Computed values

- LaLu5Nb2O14 (C2/m): SevenNet-0 (machine-learned potential) elastic Debye temperature θD 411.8 K
- NaBaSrO6I (F-43m): WC elastic Debye temperature θD 426.4 K
- La2Pd6Ga (C2/m): MACE-MPA-0 (machine-learned potential) elastic Debye temperature θD 228.7 K
- LuCuO3 (Pnma): DFT (PBEsol) elastic Debye temperature θD 406.0 K
- CsCuSe (Cmcm): DFT (PBEsol) elastic Debye temperature θD 122.4 K
- BaSr2Mg3O6 (C2): hybrid DFT (HSE06) elastic Debye temperature θD 417.9 K
- Cr3MoFe2 (Amm2): MACE-MPA-0 (machine-learned potential) elastic Debye temperature θD 487.8 K
- Zn3AsPO8 (P1): SevenNet-l3i5 (machine-learned potential) elastic Debye temperature θD 385.8 K
- Ti8Pb3SiN4 (R-3m): MACE-MPA-0 (machine-learned potential) elastic Debye temperature θD 398.5 K
- Mo6CuPt (Pm-3): DFT (PBEsol) elastic Debye temperature θD 418.1 K
- Pd7Cu2 (C2/m): DFT (PBEsol) elastic Debye temperature θD 316.3 K
- LaYPS (R3m): DFT (PBEsol) elastic Debye temperature θD 370.1 K
- AlInN2 (P4/mmm): hybrid DFT (HSE06) elastic Debye temperature θD 704.4 K
- Rh3Ga2S2 (R-3m): DFT (PBEsol) elastic Debye temperature θD 378.3 K
- ZrNbSb (Fmmm): DFT (r2SCAN) elastic Debye temperature θD 281.6 K
- InAl3P2As2 (Cm): DFT (PBEsol) elastic Debye temperature θD 378.2 K
- Ta5Mo (C2/m): DFT (PBEsol) elastic Debye temperature θD 268.9 K
- NbMo3 (Immm): DFT (PBEsol) elastic Debye temperature θD 443.5 K
- LiMgCl2Br (P21/m): DFT (PBEsol) elastic Debye temperature θD 239.1 K
- Ce2Mn3FeGe4 (C222): PET-OMat-S (machine-learned potential) elastic Debye temperature θD 324.8 K
- PdCuIn4 (P4/mmm): hybrid DFT (HSE06) (remark: doubtful) elastic Debye temperature θD 240.4 K
- Pd6AuSb2 (C2/m): DFT (PBEsol) elastic Debye temperature θD 189.0 K
- NbCoNiAl (F-43m): DFT (PBEsol) elastic Debye temperature θD 361.8 K
- Cs4H2FBr (Pmmm): DFT (PBEsol) elastic Debye temperature θD 139.2 K
- In2Ga3P3S3 (Pmm2): DFT (PBEsol) elastic Debye temperature θD 284.0 K
- LaAuSi (Cmcm): DFT (r2SCAN) elastic Debye temperature θD 267.7 K
- Cd2Sn2P3As (C2): DFT (PBEsol) elastic Debye temperature θD 266.9 K
- Ba2SrMg3O6 (C2): hybrid DFT (HSE06) elastic Debye temperature θD 405.6 K
- Pd7Au5 (C2/m): DFT (PBEsol) elastic Debye temperature θD 229.4 K
- Cs2K2CdP2 (R-3m): DFT (PBEsol) elastic Debye temperature θD 143.9 K
- Zn2Ge2P3As (C2): SevenNet-l3i5+D3(BJ) (machine-learned potential) elastic Debye temperature θD 307.2 K
- Tl5BiTe4 (C2/m): DFT (PBEsol) elastic Debye temperature θD 101.1 K